Computed values

| compound | symmetry | system | theory | remark | kinetic energy of the struck atom (at 3.63 fs) [eV] | kinetic energy of the struck atom (at 5.15 fs) [eV] | kinetic energy of the struck atom (at 7.63 fs) [eV] | kinetic energy of the struck atom (at 11.66 fs) [eV] | kinetic energy of the struck atom (at 17.68 fs) [eV] | kinetic energy of the struck atom (at 25.81 fs) [eV] |
|---|---|---|---|---|---|---|---|---|---|---|
| GaP | No. 216 | PKA on the P sublattice, 144-atom simulation box at 0 K, one trajectory at recoil energy 39.1 eV, 4 bonded Ga neighbours, knock-on along [0.32 -0.48 1] at 26° to the direction towards one of them, Ga atom 2.1 Å forward along the recoil axis and 1.0 Å off it | r2SCAN molecular dynamics | may be off, as a trajectory didn't conserve energy well | 36.23 | 32.58 | 23.57 | 18.46 | 21.01 | 17.26 |